We ran DFT-r2SCAN on zinc-blende BeO and found that its electrons per atom (filled shells, O 2p) is 5.0 and its band centre from the valence band top (filled shells, O 2p) is -2.53 eV.
We ran r²SCAN+rVV10 on KVOCl4 (space group C2) and found that its electrons per atom (filled shells, Cl 3p) is 5.4 and its band centre from the valence band top (filled shells, Cl 3p) is -1.58 eV.
We ran DFT-r2SCAN on CaMn2Al10 (space group No. 63) and found that its electrons per atom (filled shells, Mn 3d) is 6.0, its band centre from the Fermi level (filled shells, Mn 3d) is -2.21 eV, its electrons per atom (filled shells, Al 3p) is 2.3 and its band centre from the Fermi level (filled shells, Al 3p) is -3.84 eV.
We ran r²SCAN+rVV10 on C3H11ClNOP (space group No. 2) and found that its electrons per atom (filled shells, C 2p) is 3.4, its band centre from the valence band top (filled shells, C 2p) is -4.23 eV, its electrons per atom (filled shells, H 1s) is 0.6, its band centre from the valence band top (filled shells, H 1s) is -5.09 eV, its electrons per atom (filled shells, P 3p) is 1.8 and its band centre from the valence band top (filled shells, P 3p) is -4.50 eV.
We ran DFT-r2SCAN on LaVGe (space group No. 129) and found that its electrons per atom (filled shells, La 5d) is 2.2, its band centre from the Fermi level (filled shells, La 5d) is -1.72 eV, its electrons per atom (filled shells, La 4f) is 0.1, its band centre from the Fermi level (filled shells, La 4f) is -1.28 eV, its electrons per atom (filled shells, V 3d) is 3.8 and its band centre from the Fermi level (filled shells, V 3d) is -1.33 eV.
We ran DFT-r2SCAN on Ba2NdIrO6 (space group No. 225) and found that its electrons per atom (filled shells, O 2p) is 5.0 and its band centre from the Fermi level (filled shells, O 2p) is -3.55 eV.
When SrBiSb2 (space group No. 123) is calculated with r²SCAN+rVV10, the electrons per atom (filled shells, Bi 6s) is 1.9, the band centre from the Fermi level (filled shells, Bi 6s) is -10.98 eV, the electrons per atom (filled shells, Bi 6p) is 3.3, the band centre from the Fermi level (filled shells, Bi 6p) is -2.75 eV, the electrons per atom (filled shells, Sb 5s) is 1.9 and the band centre from the Fermi level (filled shells, Sb 5s) is -8.96 eV.
When LiBaBiS3 (space group No. 62) is calculated with DFT-r2SCAN, the electrons per atom (filled shells, Ba 5p) is 6.0, the band centre from the valence band top (filled shells, Ba 5p) is -12.59 eV, the electrons per atom (filled shells, Bi 6s) is 1.9, the band centre from the valence band top (filled shells, Bi 6s) is -9.88 eV, the electrons per atom (filled shells, Bi 6p) is 2.2 and the electrons per atom (filled shells, S 3p) is 5.1.